Simulation summary

With r²SCAN+rVV10, we obtain for the (11-20) facet of VO2H in R3m, #160 a specific surface energy of 1.50 J/m2.
With PBEsol, we obtain for the (10-12) facet of Hf3Sc2BP3 in P63/mcm, #193 a specific surface energy of 1.57 J/m2.
With r²SCAN+U, we obtain for the (11-1) facet of NiGdO2 in C2/m, #12 a specific surface energy of 0.75 J/m2.
Calculations on the (01-15) facet of Mo3MgTe4I4 in R3m, #160 with r²SCAN+rVV10 (remark: may be polar) yield a specific surface energy of 0.42 J/m2.
With r2SCAN, we obtain for the (011) surface of AgHg2GaSCl3 in P-1 a specific surface energy of 0.10 J/m2.
With r²SCAN+rVV10, we obtain for the (010) facet of Be2ClF7 in Ama2, #40 (remark: may be polar) a specific surface energy of 0.71 J/m2.
With r2SCAN, we obtain for the (331) facet of PtZrGe in F-43m, #216 (remark: may be polar) a specific surface energy of 2.06 J/m2.
Calculations on the (110) facet of In3AsS3 in Cm, #8 with r²SCAN+rVV10 yield a specific surface energy of 0.58 J/m2.